Computed values

[PET-OMat-S (machine-learned potential)] PtHf3S4Te4 (space group P2/m, No. 10), neutral native sulfur interstitial (S(i)), 24-atom simulation cell, with respect to the elemental phases (remark: doubtful: it includes the strain energy of another functional's geometry): formation energy = -0.11 eV
[hybrid DFT (HSE06)] Cu2CeLiP2, (11-20)-oriented film, around 8 angstroms thick, outermost cerium swapped out for lutetium: ionization energy = 4.16 eV
[DFT (r2SCAN)] SnHgAg2S2Se2 (space group Fmm2, No. 42), substitutional bismuth impurity at the tin site (BiSn), 1 in every 4 substituted: cell parameter a = 8.275 Å, b-axis length = 8.491 Å, unit-cell parameter c = 12.17 Å, average of the 4 shortest interatomic distances from the doping site = 2.682 Å, atomic volume change ΔΩ/Ω_0 = 1.244 %
[DFT (r2SCAN)] CrMgF6(11-20) surface (space group P312, No. 149), t_film = 12.0 Å: mean nearest-neighbor separation = 1.817 Å, film thickness measured between the outermost atomic centers = 12.29 Å, closest atom–atom distance = 1.680 Å
[vdW-DF-cx] MoCs2OF5, (100)-oriented film, approx. thickness: 10 Å, orientation: {110} (parent cubic basis): E_vac − E_CBM = 3.44 eV
[DFT (PBEsol)] Y2Se3 (space group C2/m, No. 12), neutral missing yttrium atom (VY) (site 3 of 3), 30-atom supercell: net spin magnetisation per cell = 1 Bohr magnetons, maximum local spin moment = 0.388 Bohr magnetons
[DFT (r2SCAN)] Sc2S (space group P63mc): electronic density of states near the Fermi level (within about 0.4 eV) = 0.917 states/eV per atom
[MACE-MPA-0 (machine-learned potential)] Al5Mo (space group R-3c, No. 167), substitutional platinum impurity at the molybdenum site (PtMo), 1 in every 8 substituted: substitutional energy = -0.15 eV
[DFT (r2SCAN)] Ga2Pt2Rh(0001) surface (space group P-3m1, No. 164), t_film = 10.4 Å (remark: doubtful): vacuum work function = 4.90 eV
[hybrid DFT (HSE06)] CuZrGeAs(100) surface (space group P4/nmm, No. 129), t_film = 7.4 Å: vacuum work function = 4.60 eV
[r²SCAN+SOC] In3Pt2Y2 (space group C2/m, No. 12): electronic density of states near the Fermi level (within about 0.2 eV) = 0.656 states/eV per atom
[r²SCAN+D3(BJ)] MoTaS3Te (space group Pm, No. 6), neutral missing tantalum atom (VTa) (4-fold site), 24-atom supercell: mean outward displacement of first-shell atoms from the defect site = 0.020 Å, largest displacement of a host atom = 0.341 Å
[hybrid DFT (HSE06)] TiNb2C3 (space group C2/m, No. 12), substitutional nitrogen impurity at the carbon site (NC) (site 1 of 2), 1 in every 18 substituted: electronic density of states near the Fermi level (within about 0.4 eV) = 0.253 states/eV per atom
[DFT (r2SCAN)] AgPt3Sr2Sb4 (space group C222, No. 21), substitutional potassium impurity at the strontium site (KSr), 1 in every 6 substituted: substitutional energy = 1.64 eV
[hybrid DFT (HSE06)] Al5Ga3P4As4 (space group Cm): reciprocal of the direction-averaged inverse hole effective mass = 0.244 m_e, energy of mixing ΔE_mix (reference states: Ga2PAs and Al2PAs, both in space group P21/m) = -8.348 meV/atom
[DFT (r2SCAN)] Zn2MgSe3 (space group I-4m2, No. 119), substitutional copper impurity at the magnesium site (CuMg), 20% Cu-doped: cell parameter a = 4.036 Å, unit-cell parameter c = 17.32 Å, average of the 4 shortest interatomic distances from the doping site = 2.419 Å, atomic volume change ΔΩ/Ω_0 = -1.568 %
[HSE12s] Zn2Pd9Hf (space group P4/mmm, No. 123), substitutional indium impurity at the palladium site (InPd) (site 2 of 4), 1 in every 36 substituted: electronic density of states near the Fermi level (within about 0.4 eV) = 0.467 states/eV per atom
[DFT (r2SCAN)] Ru2MnTa3(110) surface (space group P4/mmm, No. 123), t_film = 4.3 Å: vacuum work function = 4.52 eV
[r²SCAN+rVV10] alpha-MoNiO4, substitutional lithium impurity at the molybdenum site (LiMo) (site 1 of 2), 1 in every 4 substituted: net spin magnetisation per cell = 7 Bohr magnetons, maximum local spin moment = 1.626 Bohr magnetons
[HSEsol] PdLa2Si3 (space group P6/mmm, No. 191), neutral palladium-on-lanthanum antisite defect (PdLa) (next to 12 Si), 24-atom supercell: electronic density of states near the Fermi level (within about 0.4 eV) = 0.362 states/eV per atom
[DFT (r2SCAN)] ZnInBr3 (space group P1, No. 1), substitutional silver impurity at the zinc site (AgZn) (site 1 of 2), 1 in every 6 substituted (remark: doubtful: it includes the strain energy of another functional's geometry): substitutional energy = 1.96 eV
[r²SCAN+rVV10] Sn6Nb6Ca (space group P6/mmm, No. 191), substitutional lead impurity at the tin site (PbSn) (site 2 of 3), 1 in every 18 substituted: electronic density of states near the Fermi level (within about 0.4 eV) = 0.469 states/eV per atom
[MACE-MPA-0 (machine-learned potential)] IrLaMgSi2(100) surface (space group I-4m2, No. 119), t_film = 8.2 Å: surface formation energy = 1.21 J/m²
[DFT (PBEsol)] Al2Rh (space group P-62m, No. 189): electronic density of states near the Fermi level (within about 0.2 eV) = 0.292 states/eV per atom